Simulation summary

Formula & Symmetry & Case & Functional & Remark & Calculated optical band gap [eV] \\
\hline
La2O2Te & I4/mmm & on the r2SCAN structure & G0W0 and the Bethe-Salpeter equation, for the lowest exciton, which may be dark or indirect & estimated for the indirect exciton, with the direct one at 3.68 eV & 3.11 \\